{"compound": "Fe2Zn2OS3", "space_group": "C222, no. 21", "method": "HSE", "volume [Å³ per atom]": 17.8}
{"compound": "MgHfCu2", "space_group": "P4/mmm, no. 123", "method": "GGA-PBEsol", "volume [Å³ per atom]": 16.0}
{"compound": "Ge9Si5", "space_group": "R3m", "method": "r²SCAN", "volume [Å³ per atom]": 21.7}
{"compound": "SrAg5In", "space_group": "I-4m2, no. 119", "method": "SevenNet-l3i5 (machine-learned potential)", "volume [Å³ per atom]": 21.7}